DFT results

| Compound | System | Method | Remark | Arrhenius E_des for intact molecular desorption at 250 °C [eV] | log10 of the rate constant for non-dissociative desorption in s⁻¹ at 150 °C | log10 of the rate constant for non-dissociative desorption in s⁻¹ at 250 °C | log10 of the rate constant for non-dissociative desorption in s⁻¹ at 350 °C |
|---|---|---|---|---|---|---|---|
| amorphous SiO2 with 4.1 OH per nm² | tricarbonyl(trimethylenemethane)ruthenium adsorbed on a full inhibitor layer of (tert-butyl)(dimethylamino)dimethylsilane (bound by SiMe2(tBu)(NMe2) + H* → SiC6H15* + C2H7N; 2.1 per nm²), less one molecule per cell,, 1.45 nm² cell | transition-state theory on optB88-vdW//r2SCAN+rVV10 | not checked against measurements; one patch of a glass that a learned potential made; the slab has a lower form; with estimated vibrations | 0.77 | 8.4 | 10.2 | 11.3 |